Calculations on gaseous SnH2(NCMe) (name: (acetonitrile)dihydridotin) with ωB97M-V//ωB97X-D3(BJ) yield a Sn(5p) character of the attached electron's orbital after anion fragmentation of 100 % and an excess-electron orbital RMS radius, dissociated anion of 2.1 Å.

Calculations on gaseous SnCl2(thf) (name: dichloro(tetrahydrofuran)tin) with ωB97M-V//ωB97X-D3(BJ) yield a Sn(5p) character of the attached electron's orbital after anion fragmentation of 88 %, a Cl(3p) character of the attached electron's orbital after anion fragmentation of 10 % and an excess-electron orbital RMS radius, dissociated anion of 2.1 Å.